{"formula": "MgPd5P", "sg": "P4/mmm", "case": "Al in dilute solid solution", "xc": "DFT (r2SCAN)", "remark": "it replaces Mg", "enthalpy of solution at saturation [eV]": -0.14, "solute misfit volume [Å³ per solute atom]": -3.0}
{"formula": "Mn3IrGe", "sg": "P213", "case": "dilute B replacing Ge (BGe)", "xc": "DFT (r2SCAN)", "enthalpy of solution at saturation [eV]": 1.51, "solute misfit volume [Å³ per solute atom]": -9.5}
{"formula": "MnPt", "sg": "P4/mmm", "case": "Si in dilute solid solution", "xc": "DFT (r2SCAN)", "remark": "it replaces Mn", "enthalpy of solution at saturation [eV]": 0.95, "solute misfit volume [Å³ per solute atom]": -0.6}
{"formula": "NbP", "sg": "I41md", "case": "dilute Rh solute", "xc": "DFT (r2SCAN)", "remark": "it replaces Nb", "enthalpy of solution at saturation [eV]": 1.68, "solute misfit volume [Å³ per solute atom]": -3.1}
{"formula": "3R-NbSe2", "case": "Ta in dilute solid solution", "xc": "r2SCAN+rVV10", "remark": "it replaces Nb", "enthalpy of solution at saturation [eV]": 0.02, "solute misfit volume [Å³ per solute atom]": 0.3, "impurity moment μ_imp [μ_B]": 0.4}
{"formula": "delta-WN", "sg": "P-6m2", "case": "dilute Ta solute on W's site", "xc": "DFT (r2SCAN)", "enthalpy of solution at saturation [eV]": -0.56, "solute misfit volume [Å³ per solute atom]": 1.1}
{"formula": "orthorhombic MnCoSi", "case": "Se in dilute solid solution", "xc": "DFT (r2SCAN)", "remark": "it replaces Si", "enthalpy of solution at saturation [eV]": 2.42, "solute misfit volume [Å³ per solute atom]": 4.2}
{"formula": "IrO2", "sg": "P42/mnm", "case": "dilute N replacing O (NO)", "xc": "DFT (r2SCAN)", "enthalpy of solution at saturation [eV]": 0.50, "solute misfit volume [Å³ per solute atom]": -0.1}
{"formula": "Cu3AsS4", "sg": "P-43m", "case": "Y in dilute solid solution", "xc": "DFT (r2SCAN)", "remark": "it replaces As", "enthalpy of solution at saturation [eV]": 0.87, "solute misfit volume [Å³ per solute atom]": 13.6}
{"formula": "V8N", "sg": "P42/mnm", "case": "Ge in dilute solid solution", "xc": "DFT (r2SCAN)", "remark": "it replaces V", "enthalpy of solution at saturation [eV]": 0.45, "solute misfit volume [Å³ per solute atom]": 0.3}
{"formula": "Sc3Fe2Si3", "sg": "Cmcm", "case": "Sb in dilute solid solution", "xc": "DFT (r2SCAN)", "remark": "it replaces Si", "enthalpy of solution at saturation [eV]": 0.38, "solute misfit volume [Å³ per solute atom]": 8.7}
{"formula": "Ti5MoN6", "sg": "C2/m", "case": "Ca in dilute solid solution", "xc": "DFT (r2SCAN)", "remark": "it replaces Ti", "enthalpy of solution at saturation [eV]": 1.03, "solute misfit volume [Å³ per solute atom]": 6.8}